Computed values

HSE06+BSE gives trizinc divanadate (Cmce) a binding energy of the first direct exciton of 0.826 eV, an optical gap (lowest bright exciton) of 3.998 eV and a refractive index at 589 nm including excitonic effects of 2.238. HSE06+BSE predicts that SiGeO4 (P1) (at 2 GPa) has a binding energy of the first direct exciton of 1.145 eV, an optical gap (lowest bright exciton) of 5.527 eV and a refractive index at 589 nm including excitonic effects of 1.709. HSE06+BSE gives RbLiSnCl6 (P312) (at 1 GPa) a binding energy of the first direct exciton of 1.836 eV, an optical gap (lowest bright exciton) of 3.090 eV and a refractive index at 589 nm including excitonic effects of 1.859. G0W0+BSE predicts that SrSb2SnO6 (R3) (+4.5% uniaxial strain along [0001]) has a binding energy of the first direct exciton of 0.662 eV, an optical gap (lowest bright exciton) of 4.175 eV and a refractive index at 589 nm including excitonic effects of 2.088. G0W0+BSE gives magnesium carbodiimide (R-3m) a binding energy of the first direct exciton of 1.992 eV and a refractive index at 589 nm including excitonic effects of 1.807. HSE06+BSE predicts that Fr2AgGaF6 (Fm-3m) has a binding energy of the first direct exciton of 2.079 eV and a refractive index at 589 nm including excitonic effects of 1.646. HSE06+BSE gives BaSi6N8O (Imm2) (at 9 GPa) a binding energy of the first direct exciton of 0.624 eV and a refractive index at 589 nm including excitonic effects of 2.101. HSE06+BSE gives PbB2S2OF2 (Cm) a binding energy of the first direct exciton of 0.521 eV, an optical gap (lowest bright exciton) of 3.504 eV and a refractive index at 589 nm including excitonic effects of 2.378. HSE06+BSE gives RbCsGe2F6 (Pm) (on the lattice of CsKGe2F6) a binding energy of the first direct exciton of 1.667 eV, an optical gap (lowest bright exciton) of 3.241 eV and a refractive index at 589 nm including excitonic effects of 1.774. HSE06+BSE predicts that VAl2AsO8 (F-43m) has a binding energy of the first direct exciton of 1.401 eV, an optical gap (lowest bright exciton) of 3.720 eV and a refractive index at 589 nm including excitonic effects of 2.013. G0W0+BSE predicts that InVO4 (Cmcm) (+1.5% shear strain between [010] and [001]) has a binding energy of the first direct exciton of 1.109 eV, an optical gap (lowest bright exciton) of 4.455 eV and a refractive index at 589 nm including excitonic effects of 2.020. HSE06+BSE predicts that Ca2SeTe (R-3m) has a binding energy of the first direct exciton of 0.290 eV and a refractive index at 589 nm including excitonic effects of 2.724.